Calculated properties

r²SCAN run on amorphous indium gallium zinc oxide with an atomic ratio of In:Ga:Zn = 1:1:4, Zn atom (bonded to 4 O; 2.51 Å from the defect) at interstitial H (charge -1; as H on metal; nearest metals Zn at 1.7 Å, In at 1.9 Å, Zn at 2.5 Å, In at 2.9 Å and Zn at 3.2 Å) (remark: not checked against measurements; a learned potential made the glass; usually not the lowest form at this charge; without the cell's charged background, about 0.2 eV higher per unit of positive charge; with the core hole its sign may differ) finished: initial-state Zn 1s core-level binding energy shift relative to the Zn average in the defect-free film = 0.12 eV, Zn 1s binding energy shift in the initial-state approximation, relative to the same atom without the defect = -0.05 eV